According to PBEsol, Sr2ZrTaO6 (Fm-3m) has a polycrystalline Poisson's ratio ν (Hill average) of 0.301, a longitudinal acoustic velocity (polycrystalline average) of 6.582 km s⁻¹, a polycrystalline transverse sound velocity of 3.509 km s⁻¹ and a θ$_D$^el of 490.0 K. At the PBEsol level, beta-MgMoO4 (C2/m) (+4.5% uniaxial strain along [100]) (remark: doubtful) shows a hole eff. mass (directional harmonic avg.) of 5.917 m0.